Simulation summary

| Formula | System | Theory | Remark | ω_harm (intensity-weighted mean) [cm⁻¹] |
|---|---|---|---|---|
| (101) surface of α-cristobalite SiO₂ with 4.9 Q³ silanols/nm² | band of the Si-O stretch of OH bonded to Si (mixed with the motion of the slab's own bonds; 3 modes per cell) at the reacting site after the step Y-O-H* + HfCl4 → Y-O-HfCl3* + HCl (earlier: YCp3 binds at O-H and loses Cp as CpH, then H2O replaces the grafted group's Cp with OH, releasing CpH (twice)), slab model with a cell area of 1.6 nm² | rev-vdW-DF2 | such values missed their lab check in r2SCAN+rVV10; one OH had gained or lost an atom beforehand, which the equation doesn't show; the product may have lower forms | 884 |